When Y3Ni3Zn (Cmcm) is calculated with r²SCAN, the bare conduction-electron plasma energy Ep is 3.20 eV, the minimum unscreened ħω_p over polarizations is 2.26 eV, the lowest plasmon energy is 13.35 eV, the LSPR quality factor −ε′/ε″ (λ = 633 nm) is 0.09, the solar absorptance of an opaque sample is 39 % and the fraction of daylight transmitted by a 10-nm-thick film is 25 %.

We ran r²SCAN on trigonal Ti2Rh3Ga (P-3m1) and found that its bare conduction-electron plasma energy Ep is 2.45 eV, its minimum unscreened ħω_p over polarizations is 2.24 eV, its lowest plasmon energy is 14.01 eV, its solar absorptance of an opaque sample is 48 %, its fraction of daylight transmitted by a 10-nm-thick film is 24 % and its width of the hyperbolic region is 0.00 eV.

We ran r²SCAN on YIn2Sn (I-4m2) and found that its bare conduction-electron plasma energy Ep is 5.41 eV, its minimum unscreened ħω_p over polarizations is 5.08 eV, its lowest plasmon energy is 12.69 eV, its LSPR quality factor −ε′/ε″ (λ = 633 nm) is 0.14, its solar absorptance of an opaque sample is 32 % and its fraction of daylight transmitted by a 10-nm-thick film is 10 %.

We ran r²SCAN on monoclinic Pd2Pt8Ge (C2/m) and found that its bare conduction-electron plasma energy Ep is 3.44 eV, its minimum unscreened ħω_p over polarizations is 3.24 eV, its LSPR quality factor −ε′/ε″ (λ = 633 nm) is 0.62, its solar absorptance of an opaque sample is 27 %, its fraction of daylight transmitted by a 10-nm-thick film is 17 % and its width of the hyperbolic region is 0.00 eV.

We ran r²SCAN on cubic Fe9Co7 (Pm-3m) and found that its bare conduction-electron plasma energy Ep is 6.54 eV, its lowest plasmon energy is 8.88 eV, its LSPR quality factor −ε′/ε″ (λ = 633 nm) is 0.04, its solar absorptance of an opaque sample is 38 %, its fraction of daylight transmitted by a 10-nm-thick film is 24 % and its mean imaginary dielectric constant ε₂ due to interband transitions at wavelengths of 800 to 2500 nm is 20.

We ran r²SCAN on trigonal ordered Hf0.5Zr1.5CTe (P3m1) and found that its bare conduction-electron plasma energy Ep is 3.31 eV, its minimum unscreened ħω_p over polarizations is 2.88 eV, its lowest plasmon energy is 18.81 eV, its solar absorptance of an opaque sample is 50 %, its fraction of daylight transmitted by a 10-nm-thick film is 39 % and its width of the hyperbolic region is 0.00 eV.

We ran r²SCAN on tetragonal NbFeGe (P4/nmm) and found that its bare conduction-electron plasma energy Ep is 2.59 eV, its minimum unscreened ħω_p over polarizations is 2.38 eV, its lowest plasmon energy is 19.54 eV, its solar absorptance of an opaque sample is 42 %, its fraction of daylight transmitted by a 10-nm-thick film is 20 % and its width of the hyperbolic region is 0.00 eV.

We ran r2SCAN+rVV10 on rhombohedral CuSbSe2 (R3m) and found that its bare conduction-electron plasma energy Ep is 2.20 eV, its minimum unscreened ħω_p over polarizations is 1.60 eV, its lowest plasmon energy is 17.87 eV, its solar absorptance of an opaque sample is 53 %, its fraction of daylight transmitted by a 10-nm-thick film is 28 % and its width of the hyperbolic region is 0.07 eV.

When hexagonal ZrCo3B2 (P6/mmm) is calculated with r²SCAN, the bare conduction-electron plasma energy Ep is 4.67 eV, the minimum unscreened ħω_p over polarizations is 2.95 eV, the lowest plasmon energy is 14.00 eV, the LSPR quality factor −ε′/ε″ (λ = 633 nm) is 0.23, the solar absorptance of an opaque sample is 39 % and the fraction of daylight transmitted by a 10-nm-thick film is 23 %.

We ran r²SCAN on orthorhombic ordered NbW0.75Mo0.25 (Pmmm) and found that its bare conduction-electron plasma energy Ep is 7.88 eV, its minimum unscreened ħω_p over polarizations is 7.50 eV, its lowest plasmon energy is 12.28 eV, its LSPR quality factor −ε′/ε″ (λ = 633 nm) is 0.23, its solar absorptance of an opaque sample is 33 % and its fraction of daylight transmitted by a 10-nm-thick film is 22 %.

When monoclinic Ca2ZnGa6 (C2/m) is calculated with r²SCAN, the bare conduction-electron plasma energy Ep is 5.53 eV, the minimum unscreened ħω_p over polarizations is 4.69 eV, the lowest plasmon energy is 13.18 eV, the LSPR quality factor −ε′/ε″ (λ = 633 nm) is 0.43, the solar absorptance of an opaque sample is 30 % and the fraction of daylight transmitted by a 10-nm-thick film is 17 %.

We ran r²SCAN on tetragonal Mg5NiAg (P4/mmm) and found that its bare conduction-electron plasma energy Ep is 6.95 eV, its minimum unscreened ħω_p over polarizations is 6.85 eV, its lowest plasmon energy is 10.77 eV, its LSPR quality factor −ε′/ε″ (λ = 633 nm) is 0.88, its solar absorptance of an opaque sample is 22 % and its fraction of daylight transmitted by a 10-nm-thick film is 23 %.

When monoclinic CuAgAl (P21/m) is calculated with r²SCAN, the bare conduction-electron plasma energy Ep is 7.52 eV, the minimum unscreened ħω_p over polarizations is 6.86 eV, the lowest plasmon energy is 13.03 eV, the LSPR quality factor −ε′/ε″ (λ = 633 nm) is 0.57, the solar absorptance of an opaque sample is 29 % and the fraction of daylight transmitted by a 10-nm-thick film is 33 %.

We ran r²SCAN on La3Pd6Ag2 (Im-3m) and found that its bare conduction-electron plasma energy Ep is 1.70 eV, its lowest plasmon energy is 9.56 eV, its LSPR quality factor −ε′/ε″ (λ = 633 nm) is 0.04, its solar absorptance of an opaque sample is 46 %, its fraction of daylight transmitted by a 10-nm-thick film is 25 % and its mean imaginary dielectric constant ε₂ due to interband transitions at wavelengths of 800 to 2500 nm is 34.

When rhombohedral Sc3Pd4Cd (R-3m) is calculated with r²SCAN, the bare conduction-electron plasma energy Ep is 5.26 eV, the lowest plasmon energy is 10.68 eV, the LSPR quality factor −ε′/ε″ (λ = 633 nm) is 0.60, the solar absorptance of an opaque sample is 37 %, the fraction of daylight transmitted by a 10-nm-thick film is 51 % and the width of the hyperbolic region is 0.00 eV.

When orthorhombic NbPdCu2 (Pmmn) is calculated with r²SCAN, the bare conduction-electron plasma energy Ep is 3.86 eV, the minimum unscreened ħω_p over polarizations is 2.77 eV, the lowest plasmon energy is 13.78 eV, the solar absorptance of an opaque sample is 42 %, the fraction of daylight transmitted by a 10-nm-thick film is 19 % and the width of the hyperbolic region is 0.00 eV.

When orthorhombic Ca2YS3 (Immm) is calculated with r²SCAN, the bare conduction-electron plasma energy Ep is 3.98 eV, the minimum unscreened ħω_p over polarizations is 3.65 eV, the lowest plasmon energy is 1.91 eV, the width of the transparent window on the high-energy side of the plasmon is 1.89 eV, the solar absorptance of an opaque sample is 56 % and the fraction of daylight transmitted by a 10-nm-thick film is 94 %.

We ran r²SCAN on tetragonal ordered Hf0.5Zr0.5PdAuIn (P-4m2) and found that its bare conduction-electron plasma energy Ep is 4.95 eV, its lowest plasmon energy is 12.66 eV, its solar absorptance of an opaque sample is 46 %, its fraction of daylight transmitted by a 10-nm-thick film is 34 %, its width of the hyperbolic region is 0.00 eV and its mean imaginary dielectric constant ε₂ due to interband transitions at wavelengths of 800 to 2500 nm is 24.

We ran r²SCAN on monoclinic Mg8Ag2Sn (C2/m) and found that its bare conduction-electron plasma energy Ep is 5.32 eV, its minimum unscreened ħω_p over polarizations is 4.88 eV, its lowest plasmon energy is 10.79 eV, its LSPR quality factor −ε′/ε″ (λ = 633 nm) is 1.3, its solar absorptance of an opaque sample is 20 % and its fraction of daylight transmitted by a 10-nm-thick film is 20 %.

We ran r²SCAN on cubic CaLaMgGa (F-43m) and found that its bare conduction-electron plasma energy Ep is 3.06 eV, its lowest plasmon energy is 10.76 eV, its LSPR quality factor −ε′/ε″ (λ = 633 nm) is 0.01, its solar absorptance of an opaque sample is 40 %, its fraction of daylight transmitted by a 10-nm-thick film is 17 % and its mean imaginary dielectric constant ε₂ due to interband transitions at wavelengths of 800 to 2500 nm is 28.

We ran r²SCAN on MgIr2Al (P4/mmm) and found that its bare conduction-electron plasma energy Ep is 7.24 eV, its minimum unscreened ħω_p over polarizations is 7.08 eV, its lowest plasmon energy is 19.75 eV, its solar absorptance of an opaque sample is 36 %, its fraction of daylight transmitted by a 10-nm-thick film is 33 % and its width of the hyperbolic region is 0.00 eV.

When orthorhombic YMgPd2In4 (Amm2) is calculated with r²SCAN, the bare conduction-electron plasma energy Ep is 4.46 eV, the minimum unscreened ħω_p over polarizations is 3.83 eV, the lowest plasmon energy is 12.17 eV, the LSPR quality factor −ε′/ε″ (λ = 633 nm) is 0.20, the solar absorptance of an opaque sample is 37 % and the fraction of daylight transmitted by a 10-nm-thick film is 23 %.

We ran r²SCAN on hexagonal ScAuIn (P-62c) and found that its bare conduction-electron plasma energy Ep is 1.69 eV, its minimum unscreened ħω_p over polarizations is 1.07 eV, its lowest plasmon energy is 11.77 eV, its solar absorptance of an opaque sample is 43 %, its fraction of daylight transmitted by a 10-nm-thick film is 21 % and its width of the hyperbolic region is 0.00 eV.

We ran r²SCAN on orthorhombic HfMo (Imma) and found that its bare conduction-electron plasma energy Ep is 5.10 eV, its minimum unscreened ħω_p over polarizations is 4.19 eV, its lowest plasmon energy is 13.80 eV, its solar absorptance of an opaque sample is 40 %, its fraction of daylight transmitted by a 10-nm-thick film is 21 % and its width of the hyperbolic region is 0.00 eV.

We ran r²SCAN on monoclinic Sc4BiPSe2 (P2/m) and found that its bare conduction-electron plasma energy Ep is 3.70 eV, its minimum unscreened ħω_p over polarizations is 2.79 eV, its lowest plasmon energy is 17.37 eV, its solar absorptance of an opaque sample is 59 %, its fraction of daylight transmitted by a 10-nm-thick film is 43 % and its width of the hyperbolic region is 0.25 eV.

When tetragonal Sc5PdZn4 (P4/mmm) is calculated with r²SCAN, the bare conduction-electron plasma energy Ep is 4.36 eV, the minimum unscreened ħω_p over polarizations is 3.81 eV, the lowest plasmon energy is 12.93 eV, the LSPR quality factor −ε′/ε″ (λ = 633 nm) is 0.05, the solar absorptance of an opaque sample is 47 % and the fraction of daylight transmitted by a 10-nm-thick film is 34 %.

When tetragonal FeCoGaAl (I-4m2) is calculated with r²SCAN, the bare conduction-electron plasma energy Ep is 3.33 eV, the lowest plasmon energy is 18.59 eV, the LSPR quality factor −ε′/ε″ (λ = 633 nm) is 0.00, the solar absorptance of an opaque sample is 48 %, the fraction of daylight transmitted by a 10-nm-thick film is 27 % and the width of the hyperbolic region is 0.00 eV.

We ran r²SCAN on orthorhombic Ti2Zn5Sn (Pbam) and found that its bare conduction-electron plasma energy Ep is 4.08 eV, its minimum unscreened ħω_p over polarizations is 3.82 eV, its lowest plasmon energy is 14.10 eV, its solar absorptance of an opaque sample is 49 %, its fraction of daylight transmitted by a 10-nm-thick film is 26 % and its width of the hyperbolic region is 0.00 eV.

When tetragonal Ti2CuSb3 (P-4m2) is calculated with r²SCAN, the bare conduction-electron plasma energy Ep is 3.57 eV, the minimum unscreened ħω_p over polarizations is 1.75 eV, the lowest plasmon energy is 17.17 eV, the solar absorptance of an opaque sample is 47 %, the fraction of daylight transmitted by a 10-nm-thick film is 22 % and the width of the hyperbolic region is 0.00 eV.

We ran r²SCAN on cubic La6Al2CO (Fm-3m) and found that its bare conduction-electron plasma energy Ep is 3.22 eV, its lowest plasmon energy is 8.98 eV, its LSPR quality factor −ε′/ε″ (λ = 633 nm) is 0.41, its solar absorptance of an opaque sample is 45 %, its fraction of daylight transmitted by a 10-nm-thick film is 31 % and its mean imaginary dielectric constant ε₂ due to interband transitions at wavelengths of 800 to 2500 nm is 23.

When Ca2AgAl (P4/mmm) is calculated with r²SCAN, the bare conduction-electron plasma energy Ep is 5.37 eV, the minimum unscreened ħω_p over polarizations is 4.81 eV, the lowest plasmon energy is 10.60 eV, the LSPR quality factor −ε′/ε″ (λ = 633 nm) is 0.86, the solar absorptance of an opaque sample is 33 % and the fraction of daylight transmitted by a 10-nm-thick film is 46 %.

We ran r²SCAN on trigonal Ca2RhZn6 (P-3m1) and found that its bare conduction-electron plasma energy Ep is 4.71 eV, its lowest plasmon energy is 11.64 eV, its LSPR quality factor −ε′/ε″ (λ = 633 nm) is 0.71, its solar absorptance of an opaque sample is 29 %, its fraction of daylight transmitted by a 10-nm-thick film is 25 % and its width of the hyperbolic region is 0.00 eV.